First-principles data

* Al$_{3}$RuFe$_{2}$ (P4/mmm): PET-OMat-S (machine-learned potential) ΔE$_{f}$ -0.42 eV/atom
* Ag$_{3}$Sr (Pnma): SOGGA ΔE$_{f}$ -0.15 eV/atom
* NbAlSc$_{2}$O$_{7}$ (C2/m), C2/m ordered phase, 100% dissimilar pairs: PBEsol ΔE$_{f}$ -3.22 eV/atom
* Ni2GaS3 (Cm): MACE-MPA-0 (machine-learned potential) ΔE$_{f}$ -0.48 eV/atom
* Sc4Bi2PSe (P4/mmm): MS-PBEl ΔE$_{f}$ -1.06 eV/atom
* GaHf$_{4}$GeB$_{2}$ (P-6m2): rSCAN (remark: doubtful: it includes the strain energy of another functional's geometry) ΔE$_{f}$ -0.60 eV/atom
* oxammite (C$_{2}$H$_{10}$N$_{2}$O$_{5}$): HSE06+D3(BJ) (remark: doubtful: it includes the strain energy of another functional's geometry) ΔE$_{f}$ -0.87 eV/atom
* Au8Sn3 (C2/m): HSE06 ΔE$_{f}$ -0.03 eV/atom
* RuLiSrBaO$_{6}$ (F-43m): MACE-MPA-0 (machine-learned potential) ΔE$_{f}$ -2.01 eV/atom
* NiCo$_{4}$RhCu$_{2}$ (P4/mmm): HSE06 (remark: doubtful: it includes the strain energy of another functional's geometry) ΔE$_{f}$ -0.03 eV/atom
* Bi$_{2}$Ti$_{3}$ScP$_{2}$ (P-6m2), P3m1 ordered phase, 28% dissimilar pairs: PET-OMAD-S (machine-learned potential) (remark: doubtful: a label or description may not fit the structure that was computed) ΔE$_{f}$ -0.91 eV/atom
* Ba2SrCaS4 (Imma): PBEsol ΔE$_{f}$ -2.14 eV/atom
* Li$_{7}$Nb (Fm-3m): WC ΔE$_{f}$ 0.44 eV/atom
* Ru$_{3}$Cr (Pmm2): HSE06 (remark: doubtful: it includes the strain energy of another functional's geometry) ΔE$_{f}$ 0.35 eV/atom
* CoMnSi$_{2}$ (P2$_{1}$): PBEsol ΔE$_{f}$ -0.62 eV/atom
* C4H8N2S2 (C2/c): LDA (remark: doubtful: it includes the strain energy of another functional's geometry) ΔE$_{f}$ -0.10 eV/atom
* Hf3PdSi3 (C2/m): r²SCAN ΔE$_{f}$ -0.87 eV/atom
* HgPb$_{2}$SeTe$_{2}$ (I4/mmm): GAM ΔE$_{f}$ -0.16 eV/atom
* Ni$_{3}$Sr$_{4}$P (Pmm2): MACE-MPA-0 (machine-learned potential) ΔE$_{f}$ -0.32 eV/atom
* MoTaHf$_{2}$S$_{8}$ (P3m1): LDA ΔE$_{f}$ -1.49 eV/atom
* Li3BiO4 (P2/c): HSE06 ΔE$_{f}$ -1.57 eV/atom
* ordered Rh$_{5}$Sn$_{0.5}$Ge$_{2.5}$ (Pm): HSE06 ΔE$_{f}$ -0.67 eV/atom
* Bi$_{2}$Sc$_{2}$Rb$_{2}$S (I4/mmm): PBEsol ΔE$_{f}$ -1.01 eV/atom
* GaInNb$_{4}$C$_{2}$ (P-6m2): TM (remark: doubtful: it includes the strain energy of another functional's geometry) ΔE$_{f}$ -0.61 eV/atom
* Cd$_{2}$Hg$_{2}$SeTe$_{3}$ (P3m1): r²SCAN-L ΔE$_{f}$ -0.33 eV/atom
* Ga$_{8}$P$_{2}$As$_{4}$BiSb (I-42m): mBEEF (remark: doubtful: it includes the strain energy of another functional's geometry) ΔE$_{f}$ -0.30 eV/atom
* RhRbSe$_{2}$ (R-3m): LDA (remark: doubtful: it includes the strain energy of another functional's geometry) ΔE$_{f}$ -0.74 eV/atom
* Pd$_{4}$Nb$_{3}$Si$_{4}$ (Immm): MACE-MPA-0 (machine-learned potential) ΔE$_{f}$ -0.59 eV/atom
* CoWF6 (R-3): PBEsol ΔE$_{f}$ -2.09 eV/atom
* AlAu$_{6}$La$_{2}$ (P-3m1): HSE06 ΔE$_{f}$ -0.69 eV/atom
* ZrAl$_{2}$PbO$_{6}$ (R32): r²SCAN+rVV10 ΔE$_{f}$ -2.86 eV/atom
* ZnSn$_{2}$O$_{2}$Cl$_{2}$ (C2/m): HSE06 ΔE$_{f}$ -1.26 eV/atom